w-aluminum nitride, Sc_Al–V_N complex, charge -1, spin 1, about Cs symmetry, nucleus: Al with 3 N at 1.91 to 1.93 Å, 2.82 Å from the atom with the most spin by hybrid DFT (HSE06) (remark: the isotropic part lacks core polarization) → isotropic ²⁷Al hyperfine coupling a 125 MHz, axial ²⁷Al hyperfine coupling b (A∥ = a + 2b) 9.20 MHz
α-alumina in R-3c, #167, point defect Na_Al, charge -1, spin 1/2, about C1 symmetry, nucleus: Al with 6 O at 1.81 to 2.04 Å, 1.88 Å from the atom with the most spin by PBEsol on HSE06 geometries (remark: the isotropic part lacks core polarization) → isotropic ²⁷Al hyperfine coupling a -17.1 MHz, axial ²⁷Al hyperfine coupling b (A∥ = a + 2b) 0.49 MHz